First-principles data

Calculations on Pd_3 cluster on low-cristobalite SiO<sub>2</sub>(101) with 4.9 single silanol groups per square nanometre with r2SCAN+rVV10 (remark: this method missed its lab check; reactions weren't searched for, so a lower one may exist) yield an energy of a form that breaks surface bonds, relative to the lowest intact form of -0.51 eV.